First-principles data

crystal & symmetry & case & method & remark & result & measured \\
\hline
TaW3 & P4/mmm & Mo substituting for W (next to 8 W), 1 in 24 & r²SCAN & - & lattice constant a 4.517 Å; lattice constant c 3.195 Å; mean distance from the doped site to its 8 nearest neighbours 2.765 Å; change in volume per atom -0.043 % & - \\
Ti6ZrGe4 & C2/m & Al(Ge) (10-fold site), sublattice concentration 1/12 & r²SCAN & - & lattice constant a 9.478 Å; lattice constant b 5.476 Å; lattice constant c 7.719 Å; mean distance from the doped site to its 10 nearest neighbours 2.757 Å; change in volume per atom 0.493 % & - \\
NbSnS2Se2 & P-3m1 & Al substituting for Sn, 1 in 4 & r²SCAN+D3(BJ) & - & lattice constant a 3.555 Å; lattice constant c 11.79 Å; mean distance from the doped site to its 6 nearest neighbours 2.436 Å; change in volume per atom -3.962 % & - \\
Pd5CrP & P4/mmm & C(P), sublattice concentration 1/4 & PBEsol & - & lattice constant a 3.842 Å; lattice constant c 6.712 Å; mean distance from the doped site to its 8 nearest neighbours 2.312 Å; change in volume per atom -2.084 % & - \\
La2Mg5Ca & I4/mmm & - & r²SCAN & - & lattice constant a 5.136 Å; lattice constant c 17.50 Å; density 3.162 g/cm³; mean distance to the nearest neighbour 3.285 Å; shortest distance between two atoms 3.254 Å & - \\
GaHf5Sb3 & P63/mcm & Ge(Ga), sublattice concentration 1/4 & r²SCAN & - & lattice constant a 8.586 Å; lattice constant c 5.762 Å; mean distance from the doped site to its 8 nearest neighbours 2.755 Å; change in volume per atom 0.078 % & - \\
ilmenite-type ZnTiO3 & R-3 & Ag substituting for Ti, 1 in 8 & r²SCAN & - & lattice constant a 5.094 Å; lattice constant c 13.91 Å; mean distance from the doped site to its 6 nearest neighbours 2.097 Å; change in volume per atom 1.172 % & - \\
PtRh2Cr & P4/mmm & Co(Rh), sublattice concentration 1/16 & r²SCAN & doubtful & lattice constant a 3.810 Å; lattice constant c 3.822 Å; mean distance from the doped site to its 12 nearest neighbours 2.682 Å; change in volume per atom -0.307 % & - \\
MgPbSSe & P-6m2 & - & HSE06 & - & lattice constant a 3.950 Å; lattice constant c 13.90 Å; density 6.056 g/cm³; mean distance to the nearest neighbour 2.818 Å; shortest distance between two atoms 2.737 Å & - \\
1T-TiS2 & - & - & r²SCAN+D3(BJ) & - & lattice constant a 3.403 Å; lattice constant c 5.700 Å & a = 3.412, c = 5.695 Å \\
YBaB12 & Fm-3m & La(Ba), sublattice concentration 1/4 & r²SCAN & - & lattice constant a 8.320 Å; mean distance from the doped site to its 24 nearest neighbours 3.046 Å; change in volume per atom -0.946 % & - \\
NbSn2S3Se3 & P3m1 & - & r²SCAN+D3(BJ) & - & lattice constant a 7.277 Å; lattice constant c 18.16 Å & - \\